Computed values

According to PBEsol, Fe3RuCo2Ni2 (space group Fmm2) has an average bond length from Fe to its 12 closest atoms of 2.490 Å.

At the r2SCAN level, Mn3FePt4Ni5 (space group Cm) (remark: not the ground state) shows an average bond length from Fe to its 12 closest atoms of 2.633 Å and an average bond length from Mn to its 12 closest atoms of 2.653 Å.